Al₄N₃P in Pm
functional: SevenNet-l3i5 (machine-learned potential)
ΔE_f: -1.02 eV per atom

β-gallium(II) sulfide in P6₃/mmc, In replacing S (In(S)), 1 in 16
functional: rev-vdW-DF2
remark: doubtful
total spin magnetic moment of the cell: 0.107 μB
max. atomic spin moment m_s: 0.009 μB

Ta₂RuPt (001) surface in C2/m, 9.7 Å film
functional: DFT (r2SCAN)
DOS near E_F (about ±0.2 eV): 0.696 states/eV per atom

FeRh₃Al₂ in P4/mmm
functional: DFT-PBEsol
net magnetization: 0.68 μ_B/atom

Au₂Ag₂GaSn₇ in P1, far pair
functional: MS-B86bl
DOS near E_F (about ±0.4 eV): 0.412 states/eV per atom

Hf₂PtSe₃Te₃, neutral Hf vacancy defect (Vac(Hf)) (next to 3 Se and 3 Te) in a sheet, 27-atom cell
functional: hybrid DFT (HSE06)
remark: doubtful
E_vac − E_F: 5.81 eV

Hf3N2O3 in Cmc21, neutral N interstitial, 32-atom cell, from the pure elements
functional: r²SCAN+D3(BJ)-ATM
remark: doubtful: it includes the strain energy of another functional's geometry
ΔE_f: 1.54 eV

Ba₂GeO₂Te₂ (010) surface in P2₁/m, 15.9 Å film
functional: HSE03
calculated lowest direct bandgap: 1.710 eV

Eu₂H₃Cl in P3̄m1, neutral H vacancy defect (Vac(H)) (12-fold site), 24-atom cell
functional: DFT (r2SCAN)
calculated energy of the lowest unoccupied state relative to the highest occupied state: 0.000 eV

LaH₂I in R3̄m, two-dimensional structure, 1 layer
functional: HSEsol
calculated lowest direct bandgap: 3.337 eV
harmonic mean of the directional hole effective masses: 0.762 m_e

Rb₃K₂CuP₂ in R3̄m
functional: HISS
calculated band gap: 1.96 eV

Gd₂Pd₂In in P4/mbm
functional: DFT (r2SCAN)
calculated band gap: 0.00 eV